Crystal	Space group	Case	Functional	Result
beta-Ga₂O₃	C2/m, #12	Hf dopant on a Ga site complexed with a Fe dopant on a Ga site, charge +1, spin 5/2, on the Ga site with 6 O at a mean 2.00 Å and the Ga site with 6 O at a mean 2.00 Å, about C1 symmetry	PBEsol on HSE06 geometries	total spin-up minus spin-down population of the Fe atoms 4.05 electrons; total spin-up minus spin-down population of the Ga atoms 0.06 electrons; total spin-up minus spin-down population of the Hf atoms 0.01 electrons; total spin-up minus spin-down population of the O atoms 0.89 electrons
wurtzite GaN	P6₃mc, #186	Mg dopant on a Ga site complexed with a Fe dopant on a Ga site, charge 0, spin 2, about Cs symmetry	hybrid DFT (HSE06)	total spin-up minus spin-down population of the Fe atoms 3.75 electrons; total spin-up minus spin-down population of the Ga atoms 0.13 electrons; total spin-up minus spin-down population of the Mg atoms 0.00 electrons; total spin-up minus spin-down population of the N atoms 0.13 electrons